clean m-HfO2(001), F atom (bonded to C, and to Hf of the surface; one of 2 alike) of intact adsorbed CHF3, adsorbed at an areal density of 0.95/nm² by r2SCAN on r2SCAN+rVV10 geometries (remark: the surface is metastable, as it has a lower form; a bond of the surface opens) -> Bader effective charge of fluorine in the ground state -0.67 e, Bader charge on F in the core-hole state, including the charge of the hole 0.04 e, gain in QTAIM electron population of the adsorbate due to the core hole (exaggerates the charge transfer) 0.10, spread of the F 1s initial-state shifts across like atoms (highest minus lowest) 0.18 eV
hydroxylated hexagonal La2O3(0001) (10.0 OH/nm²), F atom (bonded to Mo, and to La of the surface; accepting 2 H bonds from O) of intact adsorbed MoF6, adsorbed at an areal density of 0.83/nm² by r2SCAN on r2SCAN+rVV10 geometries (remark: one of several forms of this termination; the surface is metastable, as it has a lower form; a bond of the surface opens) -> Bader effective charge of fluorine in the ground state -0.71 e